formula & space group & case & functional & remark & result \\
\hline
Al4Fe & I4/m, tetragonal & - & DFT-PBEsol & - & mean atomic volume 13.8 Å³ per atom \\
C2HCl5 & Pnma, orthorhombic & under an applied pressure of 0.5 GPa & r2SCAN+D3(BJ) & - & computed direct band gap 4.805 eV \\
AlB5N6 & P3m1, trigonal & -3.6% biaxial strain parallel to (10-10) & GW (G0W0 from PBE) & - & computed direct band gap 6.600 eV \\
CoTa & Pm-3m, cubic & -1% biaxial strain parallel to (001) & DFT-r2SCAN & not the ground state & net magnetic moment μ 0.92 Bohr magnetons per atom \\
ZrSiS4 & I41/amd, tetragonal & - & SevenNet-0 (machine-learned potential) & - & heat of formation -0.93 eV per atom \\
TiFe4In & F-43m & - & OFR2 & doubtful & near-Fermi-level density of states (DOS, window half-width ≈ 0.2 eV) 0.622 states/eV per atom; degree of spin polarisation around EF 10.94 %; maximum local spin moment 1.865 Bohr magnetons \\
diamond cubic Si & Fd-3m & - & HSE06+BSE & - & median of the optical transition energies 4.058 eV \\
CuIr5 & P4/mmm, tetragonal & - & SevenNet-l3i5 (machine-learned potential) & - & single-crystal elastic constant C44 138.8 GPa; Poisson's ratio (Voigt–Reuss–Hill average) 0.349; polycrystalline longitudinal sound velocity 4.670 km s⁻¹; polycrystalline transverse sound velocity 2.247 km s⁻¹; θD from the mean sound velocity 311.6 K \\
CrCuSrS3 & Cmcm, orthorhombic & parallel spin configuration & DFT-HSE06 & - & maximum local spin moment 3.052 Bohr magnetons \\
MnNiS2 & R-3m & - & PET-OMat-S (machine-learned potential) & - & heat of formation -0.33 eV per atom \\
C4H6N4O3S2 & P-1 & at 1 GPa & HISS & - & computed band gap 4.93 eV \\
Sc4SiGe3 & Cm, monoclinic & - & DFT-PBEsol & - & near-Fermi-level density of states (DOS, window half-width ≈ 0.2 eV) 0.502 states/eV per atom; Voigt–Reuss–Hill shear modulus 66.52 GPa; polycrystalline Young's modulus (Hill) 163.6 GPa; Poisson's ratio (Voigt–Reuss–Hill average) 0.230; polycrystalline longitudinal sound velocity 6.269 km s⁻¹; polycrystalline transverse sound velocity 3.714 km s⁻¹ \\